{"compound": "cubic tantalum (Ta)", "space_group": "Im-3m", "system": "fully relaxed (123)[-1-11] shear deformation", "method": "r2SCAN meta-GGA", "strain perpendicular to the slip plane at a shear strain of 1.4% [%]": 0.1, "strain perpendicular to the slip plane at a shear strain of 3.5% [%]": 0.3, "strain perpendicular to the slip plane at a shear strain of 7% [%]": 0.5, "strain perpendicular to the slip plane at a shear strain of 10.5% [%]": 0.7, "strain perpendicular to the slip plane at a shear strain of 14% [%]": 0.6}
{"compound": "TaN", "space_group": "P-62m", "system": "ε-phase structure, in shear on (01-10) along [2-1-10], other stresses relaxed", "method": "r2SCAN meta-GGA", "strain perpendicular to the slip plane at a shear strain of 21% [%]": 0.2, "strain perpendicular to the slip plane at a shear strain of 24.5% [%]": 0.0, "strain perpendicular to the slip plane at a shear strain of 25.6% [%]": -0.2, "strain perpendicular to the slip plane at a shear strain of 28% [%]": -1.0}
{"compound": "CdS", "space_group": "P63mc", "system": "wurtzite structure, in shear on (0001) along [1-100], other stresses relaxed", "method": "r2SCAN meta-GGA", "strain perpendicular to the slip plane at a shear strain of 21% [%]": -0.2, "strain perpendicular to the slip plane at a shear strain of 24.5% [%]": -0.5, "strain perpendicular to the slip plane at a shear strain of 28% [%]": -0.8, "strain perpendicular to the slip plane at a shear strain of 31.5% [%]": -1.2, "strain perpendicular to the slip plane at a shear strain of 35% [%]": -1.4}
{"compound": "NbN", "space_group": "Fm-3m", "system": "in shear on (110) along [001], other stresses relaxed", "method": "r2SCAN meta-GGA", "remark": "in r2SCAN the structure is unstable, or nearly so, even before it's strained; past the peak, where the crystal may have given way", "strain perpendicular to the slip plane at a shear strain of 49% [%]": 9.4}
{"compound": "hexagonal titanium diboride (TiB2)", "space_group": "P6/mmm", "system": "structure type AlB2, shear plane (10-10), shear direction [-12-10], other σ_ij = 0", "method": "r2SCAN meta-GGA", "strain perpendicular to the slip plane at a shear strain of 1.4% [%]": 0.0, "strain perpendicular to the slip plane at a shear strain of 3.5% [%]": 0.1, "strain perpendicular to the slip plane at a shear strain of 7% [%]": 0.2, "strain perpendicular to the slip plane at a shear strain of 10.5% [%]": 0.5, "strain perpendicular to the slip plane at a shear strain of 14% [%]": 0.9, "strain perpendicular to the slip plane at a shear strain of 17.5% [%]": 1.5}
{"compound": "hexagonal pentatitanium trisilicide (Ti5Si3)", "space_group": "P6_3/mcm", "system": "structure type Mn5Si3, shear plane (01-10), shear direction [0001], other σ_ij = 0", "method": "r2SCAN meta-GGA", "strain perpendicular to the slip plane at a shear strain of 1.4% [%]": 0.0, "strain perpendicular to the slip plane at a shear strain of 3.5% [%]": 0.1, "strain perpendicular to the slip plane at a shear strain of 7% [%]": 0.2, "strain perpendicular to the slip plane at a shear strain of 10.5% [%]": 0.4, "strain perpendicular to the slip plane at a shear strain of 14% [%]": 0.8, "strain perpendicular to the slip plane at a shear strain of 17.5% [%]": 1.3}